Calculations on cleavage through a sheet of Cu on Ru sites in the (0001) plane of hexagonal Ru (P6$_3$/mmc) (copper sheet concentration 3.95/nm², equivalent to 1 in every 4 primitive planar cells, neutral supercell, to be split at an interlayer distance of 2.13 Å, Cu in the still intact crystal) with DFT-r2SCAN yield a net Bader charge of copper of 0.08 e, a closest Cu-Ru contact of 2.646 Å and an elongation along the sheet normal of -0.07 Å.

With r²SCAN+rVV10, we obtain for Cu adatom on a free-standing 1H-WS$_2$ monolayer with a V_S2 column vacancy (top and bottom S of the same column missing) (adsorbed state, relaxed) a Q$_B$(Cu) of 0.13 e, a Hirshfeld magnetic moment of Cu of 0.07 μB, a spin moment of the whole cell (N↑ − N↓) of 1 μB and a shortest Cu–W distance d$_{min}$ of 2.57 Å.

With DFT-r2SCAN, we obtain for copper hopping between interstitial positions in tetragonal Ta (P4$_2$/mnm) a Bader charge on Cu at the saddle point of -1.17 e, a m_Cu at the TS of 0.0 μB, a relaxation volume at the saddle point of 16.8 Å^3 and a nearest copper-tantalum distance at the transition state of 2.27 Å.

Calculations on interstitially incorporated Cu in amorphous TaC (relaxation started from the biggest holes in the network, averaged over sites) with DFT-r2SCAN (remark: a learned potential made the glass) yield a net Bader charge on Cu in the relaxed resting position of 0.14 e, a QTAIM atomic volume of Cu at the equilibrium position of 11.9 Å^3, a magnetic moment of Cu at rest (not at a saddle point) of 0.0 μB and a minimum interatomic distance to Cu at its resting site of 2.02 Å.